Simulation summary

Task: estimate the SevenNet-0 (machine-learned potential) result for ordered W0.4Mo0.6 (#12).
Answer: volume 16.1 Å³ per atom

Q: What does DFT-PBEsol give for GeZr4O10 (#139) (at 16 GPa)?
A: The change in volume is -5.660 %.

Task: estimate the DFT-PBE result for thortveitite (Sc2Si2O7) (C2/m) (+3% biaxial strain in the (001) plane, other dimensions held) (remark: doubtful).
Answer: energy relative to the unstrained cell 21.40 meV/atom

Task: estimate the DFT-PBEsol result for GeSi3C3Sn (C2).
Answer: energy of formation 0.27 eV per atom

Task: estimate the revPBE result for Sb2FeGaO6 (R3).
Answer: theoretical band gap 0.82 eV

Task: estimate the DFT (LDA) result for ordered In0.125Ga0.875P0.625As0.375 (#8) (remark: doubtful: it includes the strain energy of another functional's geometry).
Answer: energy of formation -0.32 eV per atom

Q: What does SevenNet-l3i5 (machine-learned potential) give for MgSn2O5 (#63)?
A: The volume is 13.5 Å³ per atom.

Q: What does DFT-PBE give for Sr2ZrPbO6 (#225)?
A: The volume is 15.1 Å³ per atom.

Q: What does DFT-PBE give for hexagonal perovskite rubidium nickel trichloride?
A: The net moment is 0.40 μB per atom.

Q: What does DFT (LDA) give for HfWS3Se (#156)?
A: The density of states within about 0.2 eV of the Fermi level is 0.328 states/eV per atom.

Task: estimate the DFT-PBE result for ordered Hf0.25Ti0.75O2 (#8) ((001) biaxial strain, ε = +1.2%).
Answer: mean electron mass 0.71 electron masses

Q: What does AM05 give for tetragonal monostrontium ruthenate (#140) (+1.2% uniaxial deformation along [100])?
A: The net moment is 0.31 μB per atom.
When unstrained SrRuO3 (orthorhombic) is measured, the saturation moment per atom is 0.28 μB (low temperature).